DFT results

| Compound | Symmetry | System | Theory | Remark | Surface energy σ [J m⁻²] |
|---|---|---|---|---|---|
| Zr4NS | I41md | (110) face, thickness t = 8.4 Å | HISS | doubtful: it includes the strain energy of another functional's geometry | 2.03 |
| La4YCu5 | P4/mmm | (110) surface, 7.5 Å film | BLYP | doubtful: it includes the strain energy of another functional's geometry | 0.75 |
| Ca8RhAg2 | C2/m | (100) face, thickness t = 8.7 Å | PET-OMat-S (machine-learned potential) | - | 0.50 |
| Be2SnGeP4 | I-4 | (100) face, thickness t = 10.5 Å | DFT (r2SCAN) | doubtful: the cells may differ in a second way, such as a distortion that only some of them made, so their differences needn't come from the stated change | 1.09 |
| SrTiF6 | R-3m | (11-20) surface, 14.3 Å film | DFT (LDA) | doubtful: it includes the strain energy of another functional's geometry | 0.35 |
| MnRh5In4 | P4/mmm | (110) face, thickness t = 6.7 Å | DFT (PBEsol) | - | 1.50 |
| Ta5Mo4 | I4/mmm | (110) surface, 13.6 Å film | DFT (PBEsol) | - | 2.86 |
| Nb2WMo | P4/mmm | (110) surface, 9.0 Å film | BEEF-vdW | doubtful: it includes the strain energy of another functional's geometry | 2.76 |
| 3R-YCuO2 | - | (10-10) face, thickness t = 5.1 Å | DFT (r2SCAN) | doubtful: it includes the strain energy of another functional's geometry | 1.98 |
| Co6Ga5Al | Cmmm | (010) face, thickness t = 6.0 Å | hybrid DFT (HSE06) | doubtful: it includes the strain energy of another functional's geometry | 1.84 |
| Mg2Au3Bi | P4/mmm | (110) face, thickness t = 7.1 Å | hybrid DFT (HSE06) | doubtful: it includes the strain energy of another functional's geometry | 0.65 |
| ScCu2Si | Cmcm | (001) face, thickness t = 6.3 Å | PET-MAD-S 1.6 (machine-learned potential) | - | 1.89 |